{"formula": "monoclinic HfO₂", "sg": "#14", "case": "niobium–nitrogen complex (Nb_Hf–Nᵢ), charge -1, spin 1/2, about C1 symmetry, nucleus: O with 3 Hf at 2.14 to 2.24 Å and 1 Nb at 2.23 Å, 2.23 Å from the atom with the most spin", "xc": "DFT-HSE06", "remark": "this charge is never the stable one", "smallest-magnitude principal value of the ¹⁷O hyperfine tensor [MHz]": 2.98, "intermediate-magnitude principal value of the ¹⁷O hyperfine tensor [MHz]": 4.43, "principal component of A(¹⁷O) with the largest absolute value [MHz]": -8.45, "core-polarization contribution to the ¹⁷O isotropic hyperfine coupling constant [MHz]": 1.94}
{"formula": "C_Si near the 4H-SiC(11-20)/SiO₂ interface", "case": "site in the amorphous SiO₂ film, 2.0 Å off interface 2, bonds to 1 carbon and 3 oxygen", "xc": "DFT-HSE06", "remark": "one site in one model; one charge is only metastable; includes a wider rearrangement of the stack; not converged with the cell's size; its depth differs with its charge; this method missed its lab check; includes rebonding", "E_opt(-1 → 0) above EV of 4H-SiC [eV]": 1.62, "energy gained by relaxing the defect in charge state 0 from the geometry of charge state -1 [eV]": 1.64, "mass-weighted atomic displacement on charge capture or emission, ΔQ (0/-1) [amu^½ Å]": 10.1}